Crystal, System, Functional, Remark, Vertical level above valence band of β-Ga2O3 (charge -1 to 0) [eV], Relaxation energy after the vertical transition (charge -1 to 0) [eV], Mass-weighted displacement ΔQ between the charge states (0/-1) [amu^½ Å]
interstitial O near the interface of amorphous Al2O3 on β-Ga2O3(-201), "4.2 Å into the β-Ga2O3 from interface 1, bonded to 2 O at charge +2, bonded to 3 Ga at charge -2", HSE, one site in one model; a metastable level; this method missed its lab check; includes rebonding, 0.75, 2.75, 6.2